| Formula | Space group | System | Method | Remark | Result |
|---|---|---|---|---|---|
| magnesium aluminum oxide spinel | - | B_i defect | hybrid DFT (HSE06) | a lower state may be missing; a charge may not be stable; the host's gap may be too narrow; this method missed its lab check | (3-/2-) triple acceptor level above the valence band 7.18 eV; (3-/2-) triple acceptor level below the conduction band 0.00 eV |
| zinc(II) oxide (ZnO) | - | N_i defect, spin magnetic moments of 0 and 1 μB in charge states +3 and +2, respectively | DD-r²SCAN | the same atoms are lower as another defect; one charge is never the lowest (negative U) | (2+/3+) triple donor level above the valence band 0.98 eV; (2+/3+) triple donor level below the conduction band 2.37 eV |
| 2H-tungsten(IV) selenide | - | K_i defect | HSE06 + a hydrogenic model with r²SCAN's band mass | a lower state may be missing; this method missed its lab check | (0/+) donor level above the valence band 1.46 eV; donor ionization energy (0/+) 0.06 eV |
| a vacancy of Ge in free-standing monolayer GeSe (puckered) | - | - | hybrid DFT (HSE06) | one charge is never the lowest in HSE06 (negative U); an unsure charge correction; such values missed their lab check | (2-/-) double acceptor level above the valence band 1.12 eV; (2-/-) double acceptor level below the conduction band 0.78 eV; absolute (-1/-2) transition level (vacuum level = 0) -3.99 eV |
| C | Fd-3m | interstitial Fe | G₀W₀@r²SCAN + r²SCAN relaxation energies | a lower state may be missing; less sure for a partly filled d or f shell; a charge may not be stable; an unsure finite-size correction; the host's gap may be too narrow; not converged with the cell's size; not checked against measurements | (+/2+) double donor level above the valence band 0.39 eV |
| germanium (Ge) | - | nearest-neighbor N_Ge–v_Ge pair, spin magnetic moments of 1 and 0 μB in charge states 0 and -1, respectively | hybrid DFT (HSE06) | the spin is unsure; depends on the cell's size | acceptor ionization energy (-/0) 0.16 eV; (-/0) acceptor level below the conduction band 0.63 eV |
| 4H-SiC | P63mc | vacancy of C next to a vacancy of C, in its lowest form at each charge | DD-r²SCAN | not checked against measurements | (+/2+) double donor level above the valence band 1.42 eV; pressure coefficient of ε(+2/+1) − E_V -5 meV/GPa; pressure coefficient of the depth of the (+2/+1) charge transition level below the conduction band edge 8 meV/GPa |
| alpha-aluminium oxide | - | nearest-neighbor Si_Al–v_O pair, ground-state structure at each charge state q | hybrid DFT (HSE06) | not checked against measurements | (-/+) transition level above the valence band 6.31 eV; pressure coefficient of ε(+1/-1) − E_V 32 meV/GPa; pressure coefficient of the depth of the (+1/-1) charge transition level below the conduction band edge 19 meV/GPa |
| baddeleyite (zirconium oxide) | - | nearest-neighbor v_O–v_Zr pair, ground-state structure at each charge state q | DD-r²SCAN | its two charges lie on unlike sites or axes; not checked against measurements | (3-/2-) triple acceptor level above the valence band 5.32 eV; pressure coefficient of ε(-2/-3) − E_V 27 meV/GPa; pressure coefficient of the depth of the (-2/-3) charge transition level below the conduction band edge -26 meV/GPa |
| elemental silicon (Si) | - | nearest-neighbor S_Si–v_Si pair, spin magnetic moments of 1 and 0 μB in charge states +1 and 0, respectively | HISS | the spin is unsure; this method missed its lab check | (0/+) donor level above the valence band 0.91 eV; donor ionization energy (0/+) 0.51 eV |
| β-trisilicon tetranitride | - | Ge_N defect, N site with Si coordination number 3 and average bond distance 1.73 Å, supercell moment 0 μB for charge +3, 1 μB for charge +2, metastable atomic arrangement for charge +3 | DD-r²SCAN | one charge is never the lowest (negative U) | (2+/3+) triple donor level above the valence band 0.57 eV; (2+/3+) triple donor level below the conduction band 6.38 eV |
| in-layer N interstitial defect in free-standing ML 2H-MoTe2 | - | - | hybrid DFT (HSE06) | the same atoms are lower as another defect; such values missed their lab check | (0/+) donor level above the valence band 0.29 eV; donor ionization energy (0/+) 1.28 eV; absolute (+1/0) transition level (vacuum level = 0) -4.92 eV |
| zircon-type ZrSiO4 | - | Ar_i defect | r²SCAN with HSE06 band edges | the carriers may be the host's own; a lower state may be missing; the guest may have taken a host atom's site; the host's gap may be too narrow; the carriers probably lie mostly on the host's atoms | (0/2+) transition level above the valence band 1.62 eV; (0/2+) transition level below the conduction band 4.83 eV |
| hafnium substituting for tungsten next to one hydrogen adatom in free-standing monolayer 2H-WS2 | - | - | r²SCAN+rVV10 | the same atoms are lower as another defect; such values missed their lab check | acceptor ionization energy (-/0) 0.72 eV; (-/0) acceptor level below the conduction band 1.25 eV; absolute (0/-1) transition level (vacuum level = 0) -5.23 eV |
| O interstitial in 1:4:1 (In:Ga:Zn) amorphous In-Ga-Zn oxide | - | at a site where it rests at charge 0 as a peroxide ion, with O bonded to In at 2.17 Å, In at 2.23 Å, and O bonded to Ga at 1.93 Å, Ga at 2.02 Å | DFT (r2SCAN) | a learned potential made the glass; not checked against measurements, and a related check on crystals missed; one site in one model | (2-/0) transition level above the valence band 0.78 eV |
| S_Pd in a penta-PdS2 single layer without substrate | - | - | rev-vdW-DF2 | such values missed their lab check | (0/+) donor level above the valence band -0.36 eV; donor ionization energy (0/+) 1.66 eV; absolute (+1/0) transition level (vacuum level = 0) -6.14 eV; acceptor ionization energy (-/0) 1.91 eV; (-/0) acceptor level below the conduction band -0.61 eV; absolute (0/-1) transition level (vacuum level = 0) -3.87 eV |